According to HSE06 on r2SCAN geometries, an In atom (bonded to 4 O; to 5 O without the defect; 2.68 Å from the defect) at an O vacancy (charge 0; the missing O was bonded to 4 In; nearest metals In at 2.1 Å, In at 2.2 Å, In at 2.6 Å, In at 2.7 Å and Zn at 3.3 Å) in a-InZnO (In:Zn = 5:1) (remark: such values missed their lab check, which had only other elements; a learned potential made the glass; the structure isn't a minimum in HSE06) has a C_Q (e²qQ/h) of ¹¹⁵In of 326 MHz.
According to DFT (r2SCAN), a Zn atom (bonded to 4 O at 1.93 to 2.09 Å) in low-density amorphous InGaZnO4 (5.53 g/cm³) (defect-free, quenched sample 8) (remark: such values missed their lab check; a learned potential made the glass) has a ⁶⁷Zn NMR quadrupolar coupling parameter C_Q of 27.9 MHz and an electric-field-gradient (EFG) asymmetry η of 0.27.
At the PBE0-D3(BJ)//ωB97X-D3(BJ) level, the gas-phase dissociative electron attachment e⁻ + Te(vinyl)Cl → Te(vinyl) + Cl⁻ (remark: not checked against measurements) shows a minimum energy thermochemically required for the reaction at 0 K of -0.90 eV.
According to scalar-relativistic MP2, a free pair of neutral iron and xenon atoms (lowest electronic state found, relative to the separate atoms) (remark: not checked against measurements) has a V(r = 1.1 Å) of 105.5 eV, a V(r = 1.3 Å) of 47.19 eV, a V(r = 1.4 Å) of 31.26 eV, a V(r = 1.5 Å) of 20.78 eV, a V(r = 1.6 Å) of 13.84 eV and a V(r = 1.8 Å) of 6.502 eV.
At the rev-vdW-DF2//r2SCAN+rVV10 level, the reaction Zn* + F* + Hacnac(g) → Zn(acnac)* + HF(g) (acnac = 4-iminopent-2-en-2-olate) at a top Zn atom (originally bonded to 4 F and 1 O) on F-terminated wurtzite ZnO(10-10) with 11.9 F/nm² (1.34 nm² cell) (remark: not checked against measurements; the surface is metastable, as it has a lower form) shows a ΔE of ligand uptake of -0.37 eV.
According to rev-vdW-DF2, the reaction CHCC* → CCC* + H* on Ni(111) has a transition-state C–H bond length for the bond being broken of 1.62 Å, a TS imaginary mode frequency with a frozen slab (absolute value) of 946 1/cm, a q_Bader(ads) at the TS of -0.94 e and a zero-point vibrational energy correction to the forward reaction barrier of -0.15 eV.
According to DFT (r2SCAN), wurtzite AlN with Ga on 83.3% of the cation sites (stress-free, one quasi-random Ga40Al8N48 cell) (remark: the same calculation in r2SCAN+rVV10 missed its lab check) has a thickness coupling coefficient kt² of 1.8 %.
At the RPBE//rev-vdW-DF2 level, NH3* + Br* → NH2* + HBr* on Si-terminated NbSi2(10-12) (remark: not checked against measurements) shows a reaction energy relative to isolated adsorbed species, without coadsorbate interactions of 0.85 eV.
According to r2SCAN with semicore states, a Zn atom (bonded to 4 O at 1.91 to 2.00 Å) in amorphous In-Ga-Zn oxide (In:Ga:Zn = 4:2:3) (defect-free, quenched sample 2) (remark: such values missed their lab check; a learned potential made the glass) has a ⁶⁷Zn NMR quadrupolar coupling parameter C_Q of 20.3 MHz.
According to DFT (r2SCAN), a Zn atom (bonded to 4 O; to 5 O without the defect; 2.74 Å from the defect) at interstitial H (charge -1; as a hydroxyl; nearest metals Zn at 2.4 Å, In at 2.5 Å, Zn at 2.7 Å, Zn at 2.7 Å and In at 2.9 Å) in amorphous indium gallium zinc oxide with an atomic ratio of In:Ga:Zn = 2:1:2 (remark: such values missed their lab check; a learned potential made the glass; metals trap two of the electrons, and in HSE06 such forms are almost never as stable as charge +1; includes a lasting rearrangement of the glass) has a ⁶⁷Zn NMR quadrupolar coupling parameter C_Q of 24.0 MHz and an electric-field-gradient (EFG) asymmetry η of 0.80.
At the optB88-vdW//r2SCAN+rVV10 level, the reaction Ru(chd)(CO)3 → Ru(chd)(CO)2* + CO* (Ru(chd)(CO)3 = tricarbonyl(1,3-cyclohexadiene)ruthenium) on clean (0001) surface of ruthenium (1.01 nm² cell) (remark: not checked against measurements) shows a reaction energy with the products still adsorbed and the surface annealed, referenced to the separated reactants of -3.99 eV.
According to r2SCAN+rVV10, a gain peak (mostly the antisymmetric N-H stretch of weakly hydrogen-bonded NH2 bonded to Si) in the infrared difference spectrum (after less before, reacting groups only, field normal to the surface, 20 cm-1 line width) of the step N-H* + SiMe3(NMe2) → N-SiMe2(NMe2)* + CH4 on β-Si3N4(0001) with NH2 and NH coverages of 6.0 and 6.0 nm⁻² (1.5 nm² cell) (remark: not checked against measurements; the product may have lower forms) has an integrated absorption intensity A gained per cell, as for one IR line of equal height of 7.7 km/mol.
At the PBEsol on HSE06 geometries level, a pair made of substitutional germanium and substitutional nitrogen in Si (charge 0, spin 1/2, about C3v symmetry) (remark: sensitive to the k-mesh) shows a spin population summed over all Ge atoms of 0.36 electrons, a spin population summed over all N atoms of 0.06 electrons and a spin population summed over all Si atoms of 0.57 electrons.
At the PBEsol on r2SCAN geometries level, interstitial Y in amorphous Si4O5N2 (charge +3, Fermi level at mid-gap, mean over cells' lowest sites) (remark: not checked against measurements; a learned potential made the glass) shows a formation energy with μ_Y = E(bulk Y) of 0.82 eV and an incorporation energy relative to an isolated Y atom of -3.79 eV.
According to DD-PBE0 on HSE06 geometries, copper on the aluminum site in α-Al2O3 (#167) (charge +1, spin 1/2, about C1 symmetry) has a spin population summed over all Al atoms of 0.00 electrons, a spin population summed over all Cu atoms of 0.56 electrons and a spin population summed over all O atoms of 0.44 electrons.
According to RPBE on rescaled r2SCAN geometries, carbon trapped by the aluminum vacancy in NiAl (#221) (C next to 5 Ni and 1 Al, host Ni displaced off the lattice sites, including the vacancy's formation, C taken from diamond, removed Al referred to the pure element) (remark: not checked against measurements) has a solution energy E_sol excluding zero-point energy of 3.78 eV.
According to r2SCAN with HSE06 band edges, an interstitial aluminum atom in alpha-Ga2O3 (with the pure elements as reservoirs) (remark: a lower state may be missing; an unsure finite-size correction; not checked against measurements) has an E_form (EF at midgap) of -3.42 eV and an energetically most favorable charge state, Fermi level halfway between VBM and CBM of 3 e.
According to ωB97X-D3(BJ), gaseous Co(MeCp)(CO)⁻ (doublet, anion of: carbonyl(methylcyclopentadienyl)cobalt) has a shortest Co–C bond length (central atom to ligand) of 1.687 Å, a maximum Co–C distance (central atom to ligand) of 2.388 Å and a C-Co-MeCp angle of 170 degrees.
At the r2SCAN on r2SCAN+rVV10 geometries level, the reaction Si-N + H2O → Si-OH + H-N of one molecule with one Si-N bond in Si44N62H26 model of a-SiN:H with 20% hydrogen content (at one 1.79 Å bond picked for a low transition state and for a low product, with the attacked Si bonded to 1 H and 3 N, and the leaving N to 1 H and 2 Si at angles of 109° and 136° to the bond) (remark: not checked against measurements; the glass is a bond-switching model; includes a lasting rearrangement of the glass) shows an energy of the molecular precursor state relative to the gas-phase molecule plus the empty glass of -0.50 eV.
At the r2SCAN ΔSCF on r2SCAN+rVV10 geometries level, an F atom (in ClF2; bonded to Cl; F-Cl 1.64 Å) of reacted ClF3 (split into ClF2HO (with OH from the slab, with no bond to the surface) and F (on Si)) on low-cristobalite SiO2 (101) facet terminated by single silanols at 4.9/nm² (coverage 0.61 per nm²) (remark: not checked against measurements; other products may be lower) shows an initial-state part of the F 1s shift (relative to F bonded to Cl in gaseous ClF3, the mean over its unlike such atoms) of 0.18 eV.
At the LAK on r2SCAN geometries level, an O atom (bonded to 1 In and 3 Zn; 2.54 Å from the defect) at interstitial H (charge -1; as H on metal; nearest metals Zn at 1.7 Å, In at 1.7 Å, Zn at 2.5 Å, In at 3.1 Å and In at 3.3 Å) in amorphous In-Ga-Zn oxide (In:Ga:Zn = 5:1:3) (remark: such values missed their lab check; a learned potential made the glass; usually not the lowest form at this charge) shows a ¹⁷O quadrupole coupling constant (C_Q) of 2.37 MHz.
According to B2GP-PLYP-D3(BJ)//ωB97X-D3(BJ), dissociative electron attachment to gas-phase AsH2(SiH3) yielding H⁻ and AsH(SiH3) (remark: not checked against measurements) has a minimum energy thermochemically required for the reaction at 0 K of 2.51 eV.
At the ωB97X-D3(BJ) level, gaseous TaCl4(OtBu)⁻ (doublet, anion of: (tert-butoxo)tetrachlorotantalum) shows a Hirshfeld charge on Ta of 0.48 e, a minimum Hirshfeld charge on a single Cl atom of -0.36 e, a most positive stockholder (Hirshfeld) charge of any Cl atom of -0.30 e, a total Hirshfeld charge of the OC(CH₃)₃ fragment of -0.19 e, a Hirshfeld spin on Ta of 0.79 and a lowest Hirshfeld atomic spin density among the Cl atoms of 0.05.
According to PBEsol (partly with r2SCAN force constants) + T-matrix and Boltzmann transport, substitutional oxygen in Ge (charge -2, O relaxed off the site, like an interstitial beside a vacancy, no free-carrier scattering, 1e20 defects/cm³, 300 K, relaxation-time approximation) (remark: the same calculation in r2SCAN missed its lab check on dopants that give free carriers; rough, as its electronic state depends on the k-points; the host's gap nearly or wholly closes in this functional; rough, as it relaxed to another structure than r2SCAN's; that move may be an artifact of one k-point; rough, as its distortion may be an artifact of one k-point) has a phonon frequency at 50% cumulative lattice thermal conductivity of 0.80 THz and a phonon MFP Λ at κ_cum/κL = 50% of 290 nm.